Simulation summary

Formula, Symmetry, System, Functional, Result
chalcopyrite copper indium diselenide, I-42d, -, GGA-PBE, total magnetic moment per atom 0.00 Bohr magnetons per atom
potassium nickel iodide K2NiI6, P4/mnc, "gap: HSE06, wavelength: 589, thickness: 500", "r²SCAN+rVV10 with independent particles and HSE06's gap, at long wavelengths", static refractive index in the independent-particle approximation 3.50; independent-particle birefringence Δn in the long-wavelength limit 0.746